PBEsol+SOC predicts that CrRh2Pb [I4/mmm, no. 139] (+1% (001) biaxial strain) has an average DOS within approximately ±0.4 eV of the Fermi level of 0.695 states/eV per atom, a maximum spin magnetic moment on a single atom of 3.018 μB and a magnitude of the largest atomic orbital magnetic moment of 0.003 μB.
HSE06+D3(BJ) gives C6Br4S4 [P21/c, no. 14] a mean atomic volume of 21.4 Å^3/atom.